DFT results

[DFT-HSE06] Nb2Ni2GeSi (space group Pmc21), (010) surface, 7.1 Å film: calculated band gap = 0.00 eV
[MACE-MPA-0 (machine-learned potential)] Sc6AsP2Sb3 (space group C2/m): bulk modulus B = 76 GPa
[DFT-PBEsol] CaYPd4In2 (space group P-6m2), substitutional scandium impurity at the calcium site (Sc(Ca)), 1 in 4: substitution energy E_sub = -0.26 eV
[HSE12] Mg4ZnGa, film with its surfaces parallel to the (110) planes, about 12 Å thick, with Al for the outermost Ga: calculated band gap = 0.00 eV
[DFT-PBEsol] MoSi2-type Ti2Pd (101), 11.8 Å film: surface energy per unit area = 2.24 J/m²
[M08-HX] Cs2GeAs2 (space group Ibam): calculated maximum gap around the Fermi energy = 3.329 eV, calculated electronic gap between occupied and empty levels = 3.329 eV
[DFT-PBEsol] InGa2Al5P8 (space group Pm), neutral aluminum antisite on the gallium site (Al(Ga)) (site 1 of 2), 32-atom cell, from the pure elements: formation enthalpy = -0.36 eV
[r²SCAN+SOC] W3Rh5 (space group Amm2), neutral Rh-on-W antisite (site 3 of 3), 32-atom cell: N(E) within ~0.4 eV of EF = 0.742 states/eV per atom
[DD-RSH-CAM] GeSi5 (space group P-6m2): calculated maximum gap around the Fermi energy = 0.836 eV, calculated electronic gap between occupied and empty levels = 0.836 eV
[DFT-PBEsol] Fe2PtNi (space group R-3m), (11-20) surface, 5.2 Å film: surface energy per unit area = 2.29 J/m²
[DFT-PBEsol] Ti (space group R-3m), (11-20) surface, 4.3 Å film: surface energy per unit area = 2.03 J/m² [experimental value: Ti (phase not stated): mean surface energy 1.7 J/m² (high temperature, printed temperature unit doubtful)]
[DFT-r2SCAN] PdSn2 (space group Fm-3m), neutral Pd-on-Sn antisite, 24-atom cell (remark: doubtful): N(E) within ~0.4 eV of EF = 0.419 states/eV per atom
[DFT-r2SCAN] V4SiSb2 (space group C2/c), substitutional gallium impurity at the silicon site (Ga(Si)), 1 in 4: lattice parameter a = 10.91 Å, lattice constant b = 9.856 Å, lattice parameter c = 4.670 Å, average distance from the impurity site to the 10 nearest atoms = 2.487 Å, relative change in volume per atom = 0.467 %
[r²SCAN+rVV10] Hf2TiNi4Ge4 (space group Immm), neutral germanium vacancy defect (v(Ge)) (9-fold site), 33-atom cell: N(E) within ~0.4 eV of EF = 0.408 states/eV per atom
[DFT-HSE06] Co5Pt7 (space group Cm), substitutional iron impurity at the cobalt site (Fe(Co)) (site 4 of 5), 1 in 15 (remark: doubtful: it includes the strain energy of another functional's geometry): substitution energy E_sub = 0.63 eV
[DFT-r2SCAN] CdZnSiO4 (space group Cm), neutral cadmium vacancy defect (v(Cd)) (6-fold site), 28-atom cell: largest on-site spin moment = 0.294 μ_B
[DD-RSH-CAM] NaAg2InCl6 (space group R3), substitutional lead impurity at the indium site (Pb(In)), 1 in 4: calculated maximum gap around the Fermi energy = 3.443 eV, largest on-site spin moment = 0.159 μ_B
[DFT-PBEsol] Mg2Zr2Ti (110) (space group I4/mmm), 4.3 Å film: surface energy per unit area = 1.37 J/m²
[DFT-r2SCAN] MgAu5Al (space group P4/mmm), neutral Au-on-Mg antisite, 28-atom cell: average outward breathing displacement of the defect's nearest neighbours = 0.024 Å, maximum host-atom displacement Δr_max = 0.031 Å
[MACE-MPA-0 (machine-learned potential)] Rb2KTa3O9 (space group P3m1): E_form = -2.75 eV atom⁻¹
[DFT-PBEsol] CsRb4I5 (space group Immm), (001) surface, 13.0 Å film: surface energy per unit area = 0.17 J/m²
[DFT-r2SCAN] MgYPd (001) (space group Pnma), 4.3 Å film: surface energy per unit area = 1.01 J/m²
[BEEF-vdW] Rh3Co7 (space group Cm), substitutional ruthenium impurity at the rhodium site (Ru(Rh)) (next to 10 Co and 2 Rh), 1 in 9: N(E) within ~0.4 eV of EF = 1.167 states/eV per atom, spin polarisation of the electronic states near the Fermi level = -27.83 %, net spin magnetic moment per cell = 41.21 μ_B, largest on-site spin moment = 1.833 μ_B
[SevenNet-l3i5 (machine-learned potential)] V3CrRu4 (space group Im-3m): θD from elastic constants = 331.8 K